First-principles data

Crystal; Space group; Theory; Volume per atom [Å3/atom]
Al1 Cs1 Si4 Te10; I-4; r²SCAN; 47
Cr1 Ir5 Mn5 Pd1 Rh1; I4mm; r²SCAN; 14
C4 In4 Zr5; P-3m1; r²SCAN; 18
WReSi4; P4/mmm; r²SCAN; 13
LiHf4Ta14Re16Bi4; P4/mmm; r²SCAN; 18
C1 Cd1 Ta2; R-3m; r²SCAN; 15
In2 Mg3 O12 Si3; P21/c; r²SCAN; 11
Ag3As2O7; P21/c; r²SCAN; 15
Li5Nb8O16; P-3m1; r²SCAN; 11
palladium dioxide; Pnnm; r2SCAN+rVV10; 11
O11 P2 Si3; P1; r2SCAN+rVV10; 13
ErY2CuO6; P1; r²SCAN; 13
Bi2 O8 Sc1 Y1; P2/c; r2SCAN+rVV10; 13
N10 Sc8 W1; C2/m; r²SCAN; 12
As1 Cs2 Na1; Cmcm; r2SCAN+rVV10; 41
Al1 Ba2 O6 Pa1; Fm-3m; r²SCAN; 14